Task: estimate the DFT-HSE06 result for a (110) slab of Ni7Pt3 [Pmm2] (film thickness 6.3 Å) (remark: doubtful: the cells may be in different spin or electronic states, so their differences needn't come from the stated change).
Answer: density of states within about 0.2 eV of the Fermi level 0.303 states/eV per atom, spin polarisation near the Fermi level -20.38 % and largest spin moment on one atom 1.429 μB

Task: estimate the DFT-PBEsol result for a (110)-oriented film of Zn3PtCa (thickness ≈ 10 Å, indexed as {112} in the underlying tetragonal cell, Li substituted for the outermost Ca).
Answer: density of states within about 0.2 eV of the Fermi level 0.370 states/eV per atom

Task: estimate the DFT-r2SCAN result for the (101) surface of Y2ScIn2 [P4/mbm] (7.6 Å film).
Answer: density of states within about 0.2 eV of the Fermi level 1.062 states/eV per atom

Q: What does HISS give for a (001) slab of Cu2Au [I41/amd] (film thickness 23.0 Å)?
A: The density of states within about 0.2 eV of the Fermi level is 0.218 states/eV per atom.

Q: What does DFT-r2SCAN give for a (110) slab of Sn4AgMg5 [P4/mmm] (film thickness 9.4 Å) (remark: doubtful)?
A: The density of states within about 0.2 eV of the Fermi level is 0.373 states/eV per atom.

Task: estimate the HSE12s result for a (001) slab of Cu6PdPt5 [P2/m] (film thickness 19.5 Å).
Answer: density of states within about 0.2 eV of the Fermi level 0.343 states/eV per atom

Task: estimate the HISS result for VW2Ta2C5 [I4/mmm].
Answer: density of states within about 0.2 eV of the Fermi level 0.363 states/eV per atom

Task: estimate the vdW-DF2 result for a (100) slab of Ni2HfSi2 [P4/nmm] (film thickness 3.7 Å) (remark: doubtful).
Answer: density of states within about 0.2 eV of the Fermi level 0.680 states/eV per atom